Sc_Al at the Σ5 (310)[001] STGB in L1₂ Al3Sc, Al-site substitution 0.9 Å off the boundary plane, one antisite per 1.06 nm² of boundary; r2SCAN (remark: not checked against measurements); segregation energy relative to a substitutional site in bulk Al3Sc (negative = favorable segregation) -1.28 eV
Si substituting for Sc at the coincidence interface of Al3Sc(111) with Ti-terminated TiN(111), 1 solute per 0.87 nm², 1:4 surface unit cell match, twist angle 0°, TiN strain -3.4% and -3.4%; RPBE (remark: not checked against measurements; an idealized interface, with no sites tried inside the TiN); min E_seg vs. substitutional solute in bulk Al3Sc (E_seg < 0: segregation favored) -1.62 eV
S on the Sc site at the coincidence interface between Al3Sc(111) and O-terminated α-quartz SiO2(0001), substitutional on Sc (1.2 Å from the interface plane, one solute per 0.87 nm²), 3:4 commensurate cells, misorientation 30°, SiO2 strains 1.7% and 1.7%; r2SCAN (remark: not checked against measurements; an idealized interface, with no sites tried inside the SiO2; the partner has distorted; a lower structure may exist; the solute relaxes over 1 Å off that site); segregation energy relative to a substitutional site in bulk Al3Sc (negative = favorable segregation) -3.11 eV